Simulation summary

compound & space group & case & functional & remark & result & expt. \\
\hline
loss of CO from gas-phase MoCl(CO)⁺ to form MoCl⁺ & - & - & ωB97M-V//ωB97X-D3(BJ) & not checked against measurements & dissociation energy at 0 K 1.39 eV & - \\
Si(100)(2×1) saturated with one OH/H pair per dimer (all OH on one side of the row) & - & reaction O-H* + MoO2Cl2 → O-MoOCl2(OH)*, surface cell area 1.18 nm², p = 10 Pa & transition-state theory on optB88-vdW//r2SCAN+rVV10 & r2SCAN+rVV10 missed its lab check on sticking probabilities; a higher saddle may lie on the way; an unconfirmed saddle; from a constrained structure, not a true saddle; with estimated vibrations & log10 of the rate constant of the reaction from the adsorbed state in s⁻¹ (250 °C) 3.1 & - \\
bare Ru(0001) surface & - & F atom (in F5W; bonded to W, and to Ru of the surface; F-W 2.04 Å, F-surface Ru 2.27 Å; one of 2 alike) of the adsorbed product of the step WF6 → WF5* + F*, surface coverage 0.99 nm⁻² & r2SCAN ΔSCF on r2SCAN+rVV10 geometries & not checked against measurements; the product may have lower forms & core-level F 1s binding-energy shift (relative to F bonded to W in gaseous WF6, after adding the adsorbate-free surface's work function) -4.72 eV; initial-state part of the F 1s shift (relative to F bonded to W in gaseous WF6, after adding the adsorbate-free surface's work function) -1.80 eV; final-state (screening) part of the F 1s shift (relative to F bonded to W in gaseous WF6, after adding the adsorbate-free surface's work function) -2.92 eV & - \\
bare (1̄11)-oriented monoclinic HfO₂ surface & - & one impact of a neutral 50 eV Ar atom, incident along the normal, aimed at a point 0.1 Å from the highest Hf atom, on a line that passes 1.69 Å from O at the top and 0.10 Å from Hf 0.9 Å below the top, slab at 0 K, depths below the host's highest atom, negative above it & r2SCAN molecular dynamics & the pseudopotentials make the closest collision's repulsion too high; one trajectory, not a mean & depth of the projectile (at 26.8 fs) -0.54 Å; depth of the projectile (at 33.8 fs) -1.20 Å; depth of the projectile (at 40.2 fs) -1.84 Å; depth of the projectile (at 46.5 fs) -2.48 Å & - \\
pseudomorphic Co film on Au(100) & - & 2 ML & r2SCAN+rVV10 & - & work function 4.04 eV; shortest distance from the first layer to substrate Au 2.72 Å; Bader charge per atom of the first layer 0.17 e; magnitude of the top layer's Hirshfeld spin moment per atom 2.12 μB; top layer's d-band centre relative to the Fermi level -1.94 eV & - \\
β-phase Si₃N₄ (0001) surface with areal densities of 6.0 NH₂/nm² and 6.0 NH/nm² & - & band of the N-H stretch of hydrogen-bonded NH bonded to Hf and Si (one mode per cell) at the reacting site after the step N-H* + HfCp(NMe2)3 → N-Hf(C5H5)(NMe2)2* + HNMe2, simulation cell of 1.5 nm² & DFT-PBEsol & the product may have lower forms & mean length of the stretching bonds 1.041 Å & - \\
pristine Cu(111) & - & one impact of a neutral 35 eV Ar atom, normal incidence, impact parameters 0.71 and 1.90 Å to two top-layer Cu atoms, slab at 0 K, depth measured from the topmost host atom, positive inward & r2SCAN molecular dynamics & one trajectory, not a mean & distance from the projectile to its nearest atom (at 1 fs) 3.99 Å; distance from the projectile to its nearest atom (at 6 fs) 3.35 Å; distance from the projectile to its nearest atom (at 11 fs) 2.72 Å; distance from the projectile to its nearest atom (at 16 fs) 2.10 Å; distance from the projectile to its nearest atom (at 21.3 fs) 1.54 Å; distance from the projectile to its nearest atom (at 25.2 fs) 1.38 Å & - \\
(001)-oriented polar orthorhombic Hf₀.₅Zr₀.₅O₂ (space group Pca2_1) between short-circuited vanadium-terminated VN(111) electrodes & - & NaCl-type VN strained onto a cation-ordered film of 8 cation planes, sharp-interface monodomain model, polarization relative to the cubic CaF₂-type structure & PBEsol on r2SCAN+rVV10 geometries & the same calculation in r2SCAN+rVV10 missed its lab check; includes any change in the interface's bonding & change in the electron barrier on polarization switching (pointing away from the electrode minus toward it) -0.30 eV & - \\
4H-silicon carbide & - & Oᵢ, 4H host, defect charge -2 & DFT-PBEsol & - & distance from O to C (the 4th to 6th nearest C) 2.32 Å; stretching force constant between O and C (the 4th to 6th nearest C) 7.7 eV/Å² & - \\
CH₃NC(CH₃)N on the Sc/Si-terminated ScSi(010) surface (c < a < b setting) & - & - & RPBE//rev-vdW-DF2 & the same calculation in rev-vdW-DF2 missed its lab check; the program warned about an electronic state & formation energy (against CH4(g), NH3(g) and H2(g)) 2.93 eV & - \\
dehydrated a-SiO₂ (strained, exposed Si sites, 1.4 free OH nm⁻²) & - & N atom (bonded to H, N and C) of intact adsorbed benzotriazole, surface coverage 0.69 nm⁻² & HSE06 ΔSCF on r2SCAN+rVV10 geometries & its lab check passed, but had no case like this; one small patch, and a learned potential made the glass; the surface is metastable, as it has a lower form; less sure, as electrons probably drifted into a level that the hole pulls down & core-level N 1s binding energy (from the vacuum level of the adsorbate-free surface, calibrated to one measured line) 408.86 eV & - \\
gas-phase reaction Al(CH3CH(CH2)CH3)I2 → AlHI2 + CH3C(CH2)CH3 & - & - & PBE0-D3(BJ) & the same calculation in ωB97M-V missed its lab check & reaction enthalpy at 298 K 125.8 kJ/mol; reaction entropy at 298 K and 1 bar 160 J/(mol K) & - \\
amorphous InGaZnO4 (cooled at 270 K/ps) & - & Zn atom (bonded to 4 O; 3.63 Å from the defect) at an O vacancy holding one H (charge -1; as H on metal; the missing O was bonded to 1 In, 1 Ga and 2 Zn; nearest metals Ga at 1.9 Å, In at 2.2 Å, Zn at 2.2 Å, Zn at 2.7 Å and Zn at 3.6 Å) & HSE06 on r2SCAN geometries & such values missed their lab check; a learned potential made the glass; it may ionize in a larger cell; metals trap two of the electrons, and in HSE06 such forms are almost never as stable as charge +1; the sign means little, as η is near 1 & quadrupole coupling C_Q of ⁶⁷Zn 15.8 MHz & - \\
gaseous Pt(CO)3(PF3) & - & - & PBE0-D3(BJ) & - & dipole moment 0.34 D; HOMO energy -7.65 eV; calculated HOMO-LUMO gap 6.59 eV; zero-point energy 89.4 kJ/mol; standard entropy at 298 K 476 J/(mol K); harmonic wavenumber of the strongest infrared band 2144 cm-1 & - \\
AuAl2 & Fm-3m & H trapped at a vacancy of Al, H next to 1 Au and 1 Al, including the vacancy's formation, H taken from H2 gas, removed Al referred to the pure element & PBEsol on rescaled r2SCAN geometries & not checked against measurements & solution energy (without zero-point energy) 2.11 eV; solution energy (with zero-point energy from r2SCAN) 2.14 eV & - \\
PtSi & Pnma & (100) surface, outer planes as cut: Si/Si/Pt/Pt at depths of 0.0/0.8/1.8/1.9 Å, axes: 5.7 × 3.6 × 6.0 Å & rev-vdW-DF2 & not checked against measurements & work function 5.2 eV & PtSi (Pnma): work function = 5.4 eV (approximate mid-value of reported values) \\